Computed values

compound	space group	system	method	result
orthorhombic HfWO5 (hafnium tungsten oxide)	Pmn21, #31	uniaxial [100] strain of -1.5%	DFT-PBE	calculated bandgap energy 0.88 eV
tetragonal Co-Cu compound CoCu2	I4/mmm, #139	-	PET-OMat-S (machine-learned potential)	formation energy 0.12 eV atom⁻¹